Co2La3 [R-3] by r²SCAN -> volume 25.0 Å^3/atom
NbLiNaO2 [P3m1], under 2.5 GPa pressure by PBE -> volume 12.4 Å^3/atom
TiVO4 [Cmmm] by r²SCAN -> volume 10.1 Å^3/atom
YPtMg [P-62m] by PBEsol -> volume 20.7 Å^3/atom